DFT results

Calculations on TiPd2Cu in P4/mmm with r2SCAN meta-GGA yield a quadrupole coupling size (Pd) of 77.3 MHz, a highest NQR line (Pd) of 23.2 MHz, a field gradient Vzz (Cu) of 5.33 ×10²¹ V/m², a field gradient's asymmetry (Cu) of 0.00, a quadrupole coupling size (Cu) of 28.3 MHz and a highest NQR line (Cu) of 14.2 MHz.
Calculations on tetragonal BaIn2Ge2 in I4/mmm with r2SCAN meta-GGA yield a quadrupole coupling size (In) of 85.0 MHz, a highest NQR line (In) of 14.2 MHz, a field gradient Vzz (Ge) of -9.59 ×10²¹ V/m², a field gradient's asymmetry (Ge) of 0.00, a quadrupole coupling size (Ge) of 45.5 MHz and a highest NQR line (Ge) of 7.58 MHz.
Calculations on SrCuRuO5 in C2/c with r2SCAN+U yield a quadrupole coupling size (Cu) of 70.0 MHz, a highest NQR line (Cu) of 35.0 MHz, a field gradient Vzz (Ru) of 4.19 ×10²¹ V/m², a field gradient's asymmetry (Ru) of 0.95, a quadrupole coupling size (Ru) of 46.6 MHz and a highest NQR line (Ru) of 12.4 MHz.
Calculations on monoclinic GaSbTe3 in P21/m with r2SCAN+rVV10 yield a quadrupole coupling size (Sb) of 30.2 MHz and a highest NQR line (Sb) of 7.99 MHz.
Calculations on N2S3O2 in C2/c with r2SCAN+rVV10 yield a quadrupole coupling size (O) of 6.44 MHz and a highest NQR line (O) of 1.78 MHz.
With r2SCAN+rVV10, we obtain for BiMnSn2Se5 in Cmc21 a quadrupole coupling size (Mn) of 26.5 MHz and a highest NQR line (Mn) of 7.71 MHz.
With r2SCAN+U, we obtain for monoclinic NaLiPuCl5 in C2/c a quadrupole coupling size (Li) of 0.025 MHz and a highest NQR line (Li) of 0.014 MHz.
Calculations on monoclinic CuGaTeS in Cc with r2SCAN meta-GGA yield a quadrupole coupling size (Ga) of 2.63 MHz, a highest NQR line (Ga) of 1.34 MHz, a field gradient Vzz (Te) of -29.7 ×10²¹ V/m², a field gradient's asymmetry (Te) of 0.59, a field gradient Vzz (S) of 6.93 ×10²¹ V/m² and a field gradient's asymmetry (S) of 0.94.
Calculations on orthorhombic BaReO4Cl in Pmn21 with r2SCAN meta-GGA yield a quadrupole coupling size (Re) of 736 MHz, a highest NQR line (Re) of 218 MHz, a field gradient Vzz (Cl) of -0.66 ×10²¹ V/m², a field gradient's asymmetry (Cl) of 0.46, a quadrupole coupling size (Cl) of 1.31 MHz and a highest NQR line (Cl) of 0.680 MHz.
Calculations on orthorhombic K3InBi2 in Ibam with r2SCAN+rVV10 yield a quadrupole coupling size (Bi) of 600 MHz and a highest NQR line (Bi) of 100 MHz.
Calculations on monoclinic KLiSrBr4 in P21/m with r2SCAN+rVV10 yield a quadrupole coupling size (Li) of 0.036 MHz, a highest NQR line (Li) of 0.018 MHz, a field gradient Vzz (Sr) of 4.37 ×10²¹ V/m², a field gradient's asymmetry (Sr) of 0.58, a quadrupole coupling size (Sr) of 32.2 MHz and a highest NQR line (Sr) of 5.22 MHz.
Calculations on orthorhombic ScNi3B2 in Imma with r2SCAN meta-GGA yield a quadrupole coupling size (B) of 0.678 MHz and a highest NQR line (B) of 0.382 MHz.
With r2SCAN meta-GGA, we obtain for tetragonal BaZnAm2S5 in I4/mcm a quadrupole coupling size (Zn) of 8.57 MHz and a highest NQR line (Zn) of 2.57 MHz.
Calculations on NaC10NF14 in P-1 with r2SCAN+rVV10 yield a quadrupole coupling size (N) of 5.33 MHz and a highest NQR line (N) of 5.27 MHz.
Calculations on orthorhombic CsRbAg2I4 in I222 with r2SCAN+rVV10 yield a quadrupole coupling size (Rb) of 5.60 MHz, a highest NQR line (Rb) of 3.02 MHz, a field gradient Vzz (Ag) of -15.6 ×10²¹ V/m², a field gradient's asymmetry (Ag) of 0.01, a field gradient Vzz (I) of 35.0 ×10²¹ V/m² and a field gradient's asymmetry (I) of 0.15.
Calculations on ZrCo2Zn in P4/mmm with r2SCAN meta-GGA yield a quadrupole coupling size (Co) of 27.6 MHz, a highest NQR line (Co) of 5.92 MHz, a field gradient Vzz (Zn) of 3.34 ×10²¹ V/m², a field gradient's asymmetry (Zn) of 0.00, a quadrupole coupling size (Zn) of 9.86 MHz and a highest NQR line (Zn) of 2.96 MHz.
Calculations on orthorhombic La2ZnScSe5 in Cmc21 with r2SCAN meta-GGA yield a quadrupole coupling size (Sc) of 2.43 MHz and a highest NQR line (Sc) of 0.465 MHz.
Calculations on rhombohedral MgZrAs2 in R-3m with r2SCAN meta-GGA yield a quadrupole coupling size (Zr) of 6.30 MHz, a highest NQR line (Zr) of 1.89 MHz, a field gradient Vzz (As) of -0.73 ×10²¹ V/m², a field gradient's asymmetry (As) of 0.00, a quadrupole coupling size (As) of 5.49 MHz and a highest NQR line (As) of 2.75 MHz.
Calculations on Zr2InN in R-3m with r2SCAN meta-GGA yield a quadrupole coupling size (In) of 497 MHz, a highest NQR line (In) of 82.8 MHz, a field gradient Vzz (N) of -0.05 ×10²¹ V/m², a field gradient's asymmetry (N) of 0.00, a quadrupole coupling size (N) of 0.023 MHz and a highest NQR line (N) of 0.017 MHz.
With r2SCAN meta-GGA, we obtain for hexagonal ScRuSi a quadrupole coupling size (Ru) of 91.4 MHz and a highest NQR line (Ru) of 26.8 MHz.
Calculations on monoclinic KMn(SO4)2 in C2/m with r2SCAN+U yield a quadrupole coupling size (Mn) of 47.7 MHz, a highest NQR line (Mn) of 14.3 MHz, a field gradient Vzz (S) of -3.43 ×10²¹ V/m², a field gradient's asymmetry (S) of 0.50, a quadrupole coupling size (S) of 5.76 MHz and a highest NQR line (S) of 3.00 MHz.
With r2SCAN+rVV10, we obtain for orthorhombic SrCaCdAsP in Cmc21 a quadrupole coupling size (As) of 83.7 MHz, a highest NQR line (As) of 41.9 MHz, a field gradient Vzz (P) of 4.96 ×10²¹ V/m² and a field gradient's asymmetry (P) of 0.44.
Calculations on orthorhombic LaNi2PtB in Imma with r2SCAN meta-GGA yield a quadrupole coupling size (Ni) of 14.9 MHz, a highest NQR line (Ni) of 8.33 MHz, a field gradient Vzz (B) of -0.63 ×10²¹ V/m², a field gradient's asymmetry (B) of 0.84, a quadrupole coupling size (B) of 0.614 MHz and a highest NQR line (B) of 0.341 MHz.
With r2SCAN meta-GGA, we obtain for tetragonal NbV2Ga4 in I4/mmm a quadrupole coupling size (V) of 4.69 MHz, a highest NQR line (V) of 1.00 MHz, a field gradient Vzz (Ga) of -5.85 ×10²¹ V/m², a field gradient's asymmetry (Ga) of 0.54, a quadrupole coupling size (Ga) of 24.2 MHz and a highest NQR line (Ga) of 12.7 MHz.